DFT results

compound; symmetry; system; theory; remark; result
reaction Co(acac)3* → Co(CH3C(O)CHC(CH2)O)(acac)2* + H* on Si-terminated CoSi2(111) precovered with 2.0 acac per nm²; -; 1.49 nm² cell, acac: acetylacetonate; RPBE//rev-vdW-DF2; -; transition-state energy relative to the gas-phase reactant 2.56 eV
N2H4 adsorbed on Ir(111) precovered with 1.9 (Cp) per nm²; -; 1.61 nm² cell; RPBE//rev-vdW-DF2; "the same calculation in rev-vdW-DF2 missed its lab check on clean surfaces; the layer has a lower arrangement that the search missed; the clean surface's cell may differ in width"; change in adsorption energy relative to the clean surface (positive = weaker binding) 0.24 eV
Ru (ruthenium); Fm-3m; [111] tensile test at a constant confining pressure of 4 GPa, other stresses relaxed, stress and strain measured from the hydrostatically compressed state; RPBE; past the first instability in r2SCAN; "true stress σ at a tensile strain of 20% 49.5 GPa; true stress σ at a tensile strain of 22.5% 48.8 GPa; true stress σ at a tensile strain of 25% 47.4 GPa"
vacancy on the Ga site near the interface of Al2O3 and As-terminated In0.5Ga0.5As (001); -; 8.4 Å into the In0.5Ga0.5As from interface 2, the lower As-terminated (001) face of In0.5Ga0.5As against Al2O3, at a site bonded to 4 As, Fermi level at the VBM of In0.5Ga0.5As, against α-Ga; HSE06 hybrid DFT; "one site in one model; a hybrid's energy for a metal is a doubtful reference; not checked against measurements"; "formation energy of the defect with charge q = -1 4.17 eV; formation energy of the defect with charge q = -2 4.30 eV; formation energy of the defect with charge q = -3 4.86 eV"